DFT results

compound  symmetry  case  method  result
LiRuF6  R-3  (0001) surface, ending in half a plane of Li over 3 F  r2SCAN  γ_surf 0.3 J m-2
ScPSe₂S₂  No. 2  -  HSE06  calculated E_g (1L) 2.44 eV